Simulation summary

crystal; space group; system; method; remark; result
delta-Al3Ni2; -; under uniaxial strain of -1% in the [11-20] direction; HISS; -; atomic volume 13.3 A^3/atom
Zr3FeRh2; P4/mmm; -; DFT-PBEsol; -; atomic volume 16.6 A^3/atom
monoclinic Cd2Zn2Se3Te; Pm, No. 6; sheared by +2.25% between the [001] and [010] axes; DFT-HSE06; without LO-TO splitting; highest phonon wavenumber at q = 0 (without LO–TO splitting) 204 1/cm
cubic YPdAu4; F-43m, No. 216; -; r²SCAN-L; -; formation energy -0.45 eV/atom
rhombohedral KNaPbHgCl6; R3, No. 146; -; DD-r²SCANH; -; computed VBM–CBM gap 4.35 eV
MgBeSn2P2As2; P1; +3% biaxial strain in the (001) plane; DD-r²SCANH; -; computed VBM–CBM gap 1.37 eV
zinc-blende BeS; F-43m; -1% biaxial strain in the (110) plane; DFT-r2SCAN; without LO-TO splitting; highest phonon wavenumber at q = 0 (without LO–TO splitting) 574 1/cm
Ge2SnS2Te; Cm; -; DFT-PBEsol; -; maximum phonon frequency at Γ (simulation cell) 241.3 1/cm
monoclinic Y2C3N6; C2/m, No. 12; -; SevenNet-0 (machine-learned potential); -; formation energy -0.88 eV/atom
tetragonal Sn3Ge2Si; I-4m2, No. 119; -; DFT-PBEsol; -; formation energy 0.07 eV/atom
monoclinic K2HgSiS3Se; Cm, No. 8; -; DFT-r2SCAN; doubtful; harmonic mean of the directional hole effective masses 1.349 m_e
hexagonal CaYPt4In2; P-6m2, No. 187; -; DFT-HSE06; -; computed VBM–CBM gap 0.00 eV
tetragonal Sr4ZnO5; I4, No. 79; -; MACE-MPA-0 (machine-learned potential); -; atomic volume 16.3 A^3/atom
3C-BaOsO3; -; at p = 4 GPa; DFT-r2SCAN; -; softest optical mode frequency at q = 0 (negative if unstable) 133.3 1/cm
rhombohedral ZnAlAsSe; R3m, No. 160; -; r²SCAN-L; -; harmonic mean of the directional hole effective masses 0.285 m_e
rhombohedral La2VNiO6; R-3, No. 148; -; DFT-PBEsol; not the ground state; Debye temperature from elastic constants 419.1 K
orthorhombic Zr2CoIr3In2; C222, No. 21; ε_biax = +2% in the (010) plane; DFT-PBEsol; without LO-TO splitting; highest phonon wavenumber at q = 0 (without LO–TO splitting) 241 1/cm
rhombohedral Li3NbSe3Te; R3m, No. 160; -; PET-OMAD-S (machine-learned potential); -; "elastic modulus C44 8.02 GPa; Voigt-Reuss-Hill Poisson ratio ν_VRH 0.253; longitudinal wave velocity of the polycrystalline aggregate 2.188 km/s; polycrystalline transverse sound velocity 1.258 km/s; Debye temperature from elastic constants 133.1 K"
tetragonal ZrCuAg2; I4/mmm, No. 139; -; DFT-PBEsol; -; formation energy 0.01 eV/atom
orthorhombic Pd2B; Pnnm, No. 58; -; optB88-vdW; without LO-TO splitting; highest phonon wavenumber at q = 0 (without LO–TO splitting) 553 1/cm
tetragonal LaRu2Ga2; I4/mmm, No. 139; -; PET-OMAD-S (machine-learned potential); doubtful: it relaxed to a cell whose proportions differ from the given one's by over 8%; softest optical mode frequency at q = 0 (negative if unstable) 47.24 1/cm
rhombohedral LaPd2Ga; R-3m, No. 166; cell parameters taken from LaNi2Ga; r²SCAN-L; -; "density of electronic states g(E) within roughly 0.2 eV on either side of the Fermi level 0.596 states/eV per atom; ⟨v_F⟩ 4.932 10⁵ m/s"
triclinic HgTlF6; P-1, No. 2; -; r²SCAN+D3(BJ); -; "unit-cell edge length a 4.888 Å; cell length b 5.339 Å; lattice parameter c 5.918 Å; density 7.000 g/cm^3; mean nearest-neighbour distance 2.064 Å"
tetragonal HfPt2Cu; I4/mmm, No. 139; -; vdW-DF3-opt2; -; formation energy -0.89 eV/atom